DFT results

The (101) face of Rh2DyGe2 (I4/mmm, tetragonal) (outermost layer Rh, subsurface Ge) was studied in DFT-r2SCAN, where its workfunction equals 4.79 eV.
The (010) face of Ga3ZnCa4 (Pmm2, orthorhombic) (outermost layer Ca2Ga2, subsurface Ca2ZnGa) was studied in DFT-r2SCAN, where its workfunction equals 3.30 eV.
The (001) face of RuZnSr2O6 (C2/m, monoclinic) (outermost layer half a plane of Zn, subsurface O) was studied in DFT-r2SCAN, where its workfunction equals 4.38 eV.
Within DFT-r2SCAN, the (001) surface of Zr3AlC (Cmcm) (ending in ZrAl over Zr) is found to have a workfunction of 3.83 eV.
The (110) face of antiperovskite Co3MgC (outermost layer 2 Co, subsurface MgCoC) was studied in DFT-r2SCAN, where its workfunction equals 4.35 eV.
Within DFT-r2SCAN, the (0001) face of covellite CuS (P63/mmc, hexagonal) (outermost layer CuS, subsurface Cu) is found to have a workfunction of 5.63 eV.
Within DFT-r2SCAN, the (011) surface of CaYAu2Ga4 (Amm2) (ending in Y over Au) is found to have a workfunction of 2.96 eV.
The (010) face of Mn2B3 (Cmcm, orthorhombic) (outermost layer Mn, subsurface B) was studied in DFT-r2SCAN, where its workfunction equals 3.83 eV.
The (001) surface of Y6Bi2SbTe3 (C2/m) (ending in Y over Te) was studied in r2SCAN+rVV10, where its workfunction equals 3.30 eV.
Within DFT-r2SCAN, the (110) face of V3TiN4 (Pm-3m, cubic) (outermost layer V2N2, subsurface TiVN2) is found to have a workfunction of 3.56 eV.
The (112) face of tetragonal Pt2Si (outermost layer Pt2Si, subsurface Pt2Si) was studied in DFT-r2SCAN, where its workfunction equals 5.25 eV. Experimentally, Pt2Si (I4/mmm) has a work function of 5.6 eV.
The (100) face of Au3SrGe (P4/nmm, tetragonal) (outermost layer half a plane of Au, subsurface SrAuGe) was studied in DFT-r2SCAN, where its workfunction equals 4.09 eV.